Calculated properties

iron difluoride (FeF2) (#12), (110) face, 12.0 Å thick film
functional: DFT-HSE06
remark: not the ground state
largest local magnetic moment (spin contribution): 3.674 Bohr magnetons